Simulation summary

single Ta adatom on α-cristobalite SiO2(101) with 2.4 OSiMe3 and 2.4 OH per nm², prior to any reaction with the substrate by GGA-PBEsol (remark: the same calculation in r2SCAN+rVV10 missed its lab check; an atom lies within the surface; rests on an intact structure that is metastable against reacting with the surface) => adsorption energy relative to the isolated gas-phase atom (positive = exothermic) 0.85 eV